{"compound": "Zn2Sn2BiAsSb2", "space_group": "P1", "system": "under uniaxial strain of +2.4% in the [001] direction, other dimensions fixed", "method": "SevenNet-l3i5 (machine-learned potential)", "strain energy [meV atom⁻¹]": 3.294, "uniaxial stress (tension positive) [GPa]": 1.371}
{"compound": "Mg2CdS2Te", "space_group": "Cmc21", "system": "+1.5% (001) biaxial strain", "method": "DFT (PBEsol)", "strain energy [meV atom⁻¹]": 2.705, "average in-plane normal stress (+ tensile, − compressive) [GPa]": 1.150}